DFT results

Calculations on Na6LiSc14As7S14 [P-3] with r²SCAN+rVV10 yield a volume of 20 Å³ per atom. With r2SCAN, we obtain for La17Sc15O48 [P-1] a net magnetic moment of 0.0 μB per atom. Calculations on Bi12Ir15Sb5S16 [R3] with r²SCAN+rVV10 yield a bulk modulus of 134 GPa. With linear response in r²SCAN, we obtain for Ti4SiAs3 [P-6m2] (spin-orbit: if heavy) an electron-phonon coupling λ of 0.29.